the reaction Si3H8* → SiH3SiHSiH3* + H* on Si-terminated NbSi2(10-12) precovered with 16.3 F per nm² (1.53 nm² cell) was studied in r2SCAN+rVV10//rev-vdW-DF2 (remark: the same calculation in rev-vdW-DF2 missed its lab check on clean surfaces' barriers; the layer has a lower arrangement that the search missed; the surface itself rearranges; counts from the reactant's rearranged layer; may include a further rebuilding of the surface; it binds differently on the clean surface), where its change in apparent activation energy relative to the clean surface, both measured from the gas phase equals 2.10 eV.
the reaction Si2H6* + Br* → SiH3SiH2* + HBr* on Si-terminated Mo3Si(110) precovered with 7.4 Br per nm² (1.35 nm² cell) was studied in rev-vdW-DF2 (remark: this method missed its lab check on clean surfaces' barriers; the layer rearranges into a higher form than its reference, and a lower one may exist; the barrier may be too low, as DFT didn't follow the whole path; it binds differently on the clean surface), where its change in apparent activation energy relative to the clean surface, both measured from the gas phase equals 2.86 eV.
the reaction Rh(hfac)(CO)2* → Rh(CO)2* + hfac* on Rh(211) precovered with 4.5 Si per nm² (1.78 nm² cell, hfac: hexafluoroacetylacetonate) was studied in rev-vdW-DF2 (remark: this method missed its lab check on clean surfaces' barriers; DFT didn't follow the whole path; it binds differently on the clean surface; the clean surface's value is doubtful), where its change in apparent activation energy relative to the clean surface, both measured from the gas phase equals 0.42 eV.
the reaction Ir(C2H4)2(acac)* → Ir(CH3C(O)CC(CH3)O)(C2H4)2* + H* on Ir(111) precovered with 15.5 Zn per nm² (1.61 nm² cell, acac: acetylacetonate) was studied in rev-vdW-DF2 (remark: this method missed its lab check on clean surfaces' barriers; the barrier may be far too high, as the path may not begin at the reactant's lowest pose; it binds differently on the clean surface), where its change in apparent activation energy relative to the clean surface, both measured from the gas phase equals 2.53 eV.
the reaction MoHCp(CO)3* → MoH(cyclo[CCHCHCHCH])(CO)3* + H* on Mo(110) precovered with 1.7 (Cp) per nm² (1.75 nm² cell) was studied in rev-vdW-DF2 (remark: this method missed its lab check on clean surfaces' barriers; the barrier may be too high, as the path starts above the reactants' lowest state; the clean surface's value is doubtful; it binds differently on the clean surface), where its change in apparent activation energy relative to the clean surface, both measured from the gas phase equals -0.05 eV.
HCOOH(ads) → COOH(ads) + H(ads) on Ru(0001) with 1.3 nm⁻² of preadsorbed hexafluoroacetylacetonate (1.59 nm² cell, hfac: hexafluoroacetylacetonate) was studied in RPBE//rev-vdW-DF2 (remark: the clean surface's cell may differ in width), where its change in apparent activation energy relative to the clean surface, both measured from the gas phase equals 0.00 eV.
the splitting of H2* into 2 H* on Al3Sc(111) terminated by both Al and Sc, with I precoverage of 6.0 per nm² (periodic surface cell of 1.16 square nanometres) was studied in r2SCAN+rVV10//rev-vdW-DF2 (remark: the same calculation in rev-vdW-DF2 missed its lab check on clean surfaces' barriers; it binds differently on the clean surface), where its change in apparent activation energy relative to the clean surface, both measured from the gas phase equals 0.16 eV.
Within rev-vdW-DF2, the reaction Co(Me-amd)2* → Co(CH3NC(CH3)NCH2)(Me-amd)* + H* on Co/Si-terminated CoSi(100) precovered with 10.2 H per nm² (1.56 nm² cell, Me-amd: N,N'-dimethylacetamidinate) (remark: this method missed its lab check on clean surfaces' barriers; the barrier may be far too high, as the path may not begin at the reactant's lowest pose; the clean surface was searched harder than the layer; it binds differently on the clean surface) is found to have a change in apparent activation energy relative to the clean surface, both measured from the gas phase of 2.78 eV.
the reaction Ti(N(CH3)2)3(Cp)* → Ti(cyclo[CCHCHCHCH])(N(CH3)2)3* + H* on Si-terminated C54-TiSi2(111) precovered with 8.8 Si per nm² (1.82 nm² cell) was studied in r2SCAN+rVV10//rev-vdW-DF2 (remark: the same calculation in rev-vdW-DF2 missed its lab check on clean surfaces' barriers; the search may have missed a lower arrangement of the layer; the barrier may be too low, as DFT didn't follow the whole path; the clean surface was searched harder than the layer), where its change in apparent activation energy relative to the clean surface, both measured from the gas phase equals -0.19 eV.
the reaction Ti(N(CH3)2)2Cl2* → Ti(N(CH3)2)Cl2* + N(CH3)2* on Al-terminated γ-TiAl(110) precovered with 3.7 N(CH3)2 per nm² (periodic surface cell of 1.37 square nanometres) was studied in optB88-vdW//rev-vdW-DF2 (remark: the same calculation in rev-vdW-DF2 missed its lab check on clean surfaces' barriers; the layer rearranges into a higher form than its reference, and a lower one may exist; it binds differently on the clean surface), where its change in apparent activation energy relative to the clean surface, both measured from the gas phase equals 3.48 eV.
Within optB88-vdW//rev-vdW-DF2, Si3H8* → SiH3SiH2SiH2* + H*, Ni/Si-terminated NiSi(111), 1.9 acac nm⁻² precoverage (1.54 nm² cell, acac: acetylacetonate) (remark: the same calculation in rev-vdW-DF2 missed its lab check on clean surfaces' barriers; the clean surface's cell may differ in width; it binds differently on the clean surface) is found to have a change in apparent activation energy relative to the clean surface, both measured from the gas phase of 0.24 eV.
Within optB88-vdW//rev-vdW-DF2, the splitting of surface-bound AlI3 into adsorbed AlI2 and one iodine adatom on the aluminum-terminated (110) face of Al3Ti precovered with 8.6 bromine atoms per square nanometer (periodic surface cell of 1.4 square nanometres) (remark: the same calculation in rev-vdW-DF2 missed its lab check on clean surfaces' barriers; the layer has a lower arrangement that the search missed; the surface itself rearranges; counts from the reactant's rearranged layer; the top may be too high, as its layer is in a higher form than the reactant's; may include a further rebuilding of the surface; it binds differently on the clean surface) is found to have a change in apparent activation energy relative to the clean surface, both measured from the gas phase of 3.10 eV.
Within rev-vdW-DF2, the Si2H6* → 2 SiH3* step on MoSi2(112) (tetragonal, Si-terminated) at an F precoverage of 16.9 atoms per nm² (periodic surface cell of 1.24 square nanometres) (remark: this method missed its lab check on clean surfaces' barriers; the layer has a lower arrangement that the search missed; the surface itself rearranges; the layer rearranges into a higher form than its reference, and a lower one may exist; may include a further rebuilding of the surface; only an estimate, as no saddle converged; it binds differently on the clean surface) is found to have a change in apparent activation energy relative to the clean surface, both measured from the gas phase of 3.45 eV.
Within r2SCAN+rVV10//rev-vdW-DF2, the reaction AlH3(N(CH3)3)* → AlH3* + N(CH3)3* on Al/Ni-terminated NiAl(110) precovered with 3.0 (EtCp) per nm² (periodic surface cell of 1.64 square nanometres) (remark: the same calculation in rev-vdW-DF2 missed its lab check on clean surfaces' barriers; the layer rearranges into a higher form than its reference, and a lower one may exist; only an estimate, as no saddle converged; the clean surface's cell may differ in width; the clean surface's value is doubtful) is found to have a change in apparent activation energy relative to the clean surface, both measured from the gas phase of 0.56 eV.
the splitting of surface-bound SiH2Cl2 into adsorbed SiH2Cl and one chlorine adatom on the silicon-terminated (10-12) face of TaSi2 precovered with 15.7 fluorine atoms per square nanometer (periodic surface cell of 1.53 square nanometres) was studied in rev-vdW-DF2 (remark: this method missed its lab check on clean surfaces' barriers; the layer has a lower arrangement that the search missed; the surface itself rearranges; counts from the reactant's rearranged layer; the top may be too high, as its layer is in a higher form than the reactant's; the search may have missed a lower arrangement of the layer; may include a further rebuilding of the surface; it binds differently on the clean surface), where its change in apparent activation energy relative to the clean surface, both measured from the gas phase equals 3.28 eV.
Within rev-vdW-DF2, the reaction Si3H8* → SiH3SiH2* + SiH3* on Si-terminated CoSi2(111) precovered with 1.3 iPr-amd per nm² (1.49 nm² cell, iPr-amd: N,N'-diisopropylacetamidinate) (remark: this method missed its lab check on clean surfaces' barriers; a lower path, on which other bonds change too, may exist; only an estimate, as no saddle converged; the clean surface's cell may differ in width) is found to have a change in apparent activation energy relative to the clean surface, both measured from the gas phase of 0.04 eV.